Simulation summary

PBEsol ΔSCF on r²SCAN+rVV10 geometries predicts that a C atom (in C4H12N, which has no bond to the surface; bonded to 2 H, N and C; one of 2 alike) of reacted HNEt2 (turned into C4H12N (with H from the slab, with no bond to the surface)) on low-cristobalite SiO2 (101) facet terminated by single silanols at 4.9/nm² (areal coverage of 0.61 per square nanometer) (remark: its lab check passed, but had no case like this; other products may be lower) has a C 1s core ionization energy (relative to the vacuum level of the surface with no adsorbate, calibrated using one experimental peak) of 291.98 eV.
RPBE ΔSCF on r²SCAN+rVV10 geometries gives a C atom (in C2H2F3O2; bonded to 3 F and C) of reacted CF3COOH (turned into C2H2F3O2 (with H from the slab, on Ru)) on Ru(0001) with one fcc-bound H atom per top-layer Ru atom (areal coverage of 0.99 per square nanometer) (remark: its lab check passed, but had no case like this; other products may be lower) a C 1s core-level binding energy (CLBE, Fermi-level reference, aligned to one measured peak) of 291.73 eV.
PBEsol ΔSCF on r²SCAN+rVV10 geometries gives a C atom (in CH3; bonded to 3 H, and to Si of the surface; one of 2 alike) of reacted InMe3 (split into CH3In (on Si) and 2 × CH3 (on Si)) on pristine p(2×2)-reconstructed Si(100) with buckled dimers (areal coverage of 0.85 per square nanometer) (remark: its lab check passed, but had no case like this; other products may be lower) a C 1s core ionization energy (relative to the vacuum level of the surface with no adsorbate, calibrated using one experimental peak) of 288.99 eV.
HSE06 ΔSCF on r²SCAN+rVV10 geometries gives a C atom (in C10H14IrO4; bonded to O and 2 C; C-O 1.25 Å, C-C 1.42 to 1.51 Å; one of 2 alike) of the adsorbed product of the step O-H* + Ir(acac)3 → O-Ir(acac)2* + Hacac on hydroxylated α-Al2O3(0001), with 15.3 bridging OH per nm² (coverage 0.73 per nm²) (remark: its lab check passed, but had no case like this; the product may have lower forms) a C 1s core ionization energy (relative to the vacuum level of the surface with no adsorbate, calibrated using one experimental peak) of 290.83 eV.
r²SCAN ΔSCF on r²SCAN+rVV10 geometries predicts that a C atom (in CH3; bonded to 3 H, and to 3 Mo of the surface) of the adsorbed product of the step OMe* → O* + CH3* (earlier: OMe is adsorbed alone) on clean Mo(110) surface (areal coverage of 0.89 per square nanometer) (remark: the product may have lower forms) has a C 1s core-level binding energy (CLBE, Fermi-level reference, aligned to one measured peak) of 284.12 eV.
PBEsol ΔSCF on r²SCAN+rVV10 geometries predicts that a C atom (bonded to 3 H and C; one of 2 alike) of intact adsorbed acetylacetone (enol) on clean InP(110) slab (areal coverage of 0.68 per square nanometer) (remark: its lab check passed, but had no case like this) has a C 1s core ionization energy (relative to the vacuum level of the surface with no adsorbate, calibrated using one experimental peak) of 290.36 eV.
HSE06 ΔSCF on r²SCAN+rVV10 geometries gives a C atom (in C2H6N; bonded to 3 H and N; C-N 1.47 Å) of the adsorbed product of the step SiMe3(NMe2) → SiMe3* + NMe2* on clean monoclinic HfO2(-111) surface (areal coverage of 0.76 per square nanometer) (remark: its lab check passed, but had no case like this; the product may have lower forms) a C 1s core ionization energy (relative to the vacuum level of the surface with no adsorbate, calibrated using one experimental peak) of 290.04 eV.
RPBE ΔSCF on r²SCAN+rVV10 geometries gives a C atom (in C8H12Pt; bonded to H and 2 C, and to Ru of the surface; C-C 1.46 to 1.47 Å, C-surface Ru 2.16 Å) of reacted Pt(MeCp)Me3 (split into C8H12Pt (on Al and Ru), CH3 (on Al and Ru) and H (on Ru)) on bare RuAl(110) (coverage 1.00 per nm²) (remark: its lab check passed, but had no case like this; other products may be lower) a C 1s core-level binding energy (CLBE, Fermi-level reference, aligned to one measured peak) of 284.43 eV.
r²SCAN ΔSCF on r²SCAN+rVV10 geometries gives a C atom (in C3H8N; bonded to 2 H, N and C) of the adsorbed product of the step Hf(NEtMe)4 → Hf(NEtMe)3* + NEtMe* on wurtzite (B4) ZnO with a bare (10-10) surface (areal coverage of 0.75 per square nanometer) (remark: its lab check passed, but had no case like this; the product may have lower forms) a C 1s core ionization energy (relative to the vacuum level of the surface with no adsorbate, calibrated using one experimental peak) of 290.15 eV.
HSE06 ΔSCF on r²SCAN+rVV10 geometries gives a C atom (in C4F5; bonded to 2 C and F; C-C 1.35 to 1.43 Å, C-F 1.36 Å) of reacted hexafluorobutadiene (split into C4F5 (on N) and F (on Si)) on amorphous Si3N4 with 4.3 NH2 and 4.3 NH per nm² (coverage 0.86 per nm²) (remark: its lab check passed, but had no case like this; one small patch, and a learned potential made the glass; the surface is metastable, as it has a lower form; other products may be lower) a C 1s core ionization energy (relative to the vacuum level of the surface with no adsorbate, calibrated using one experimental peak) of 290.64 eV.
PBEsol ΔSCF on r²SCAN+rVV10 geometries gives a C atom (bonded to 3 H and C) of intact adsorbed EtSH on Ir(111)-(2×2) with 0.25 ML of O in fcc sites (areal coverage of 0.98 per square nanometer) (remark: its lab check passed, but had no case like this; the hole is probably overscreened in this small cell) a C 1s core-level binding energy (CLBE, Fermi-level reference, aligned to one measured peak) of 285.16 eV.
PBEsol ΔSCF on r²SCAN+rVV10 geometries predicts that a C atom (bonded to 2 H, C and S) of intact adsorbed EtSH on amorphous InGaZnO4 with 6.9 OH per nm² (coverage 0.86 per nm²) (remark: its lab check passed, but had no case like this; one small patch, and a learned potential made the glass; the surface is metastable, as it has a lower form) has a C 1s core ionization energy (relative to the vacuum level of the surface with no adsorbate, calibrated using one experimental peak) of 290.70 eV.